Computed values

We ran transition-state theory on r2SCAN+rVV10 on bis(ethylcyclopentadienyl)ruthenium adsorbed on a full inhibitor layer of acetone (bound by acetone → C3H5O* + ½ H2; 4.4 per nm²) on Ru (0001), bare (1.57 nm² slab cell, gas phase at 10 Pa) (remark: not checked against measurements; with estimated vibrations) and found that its log10 of the equilibrium fractional coverage by the intact molecule, ignoring reactions (250 °C) is -7.4.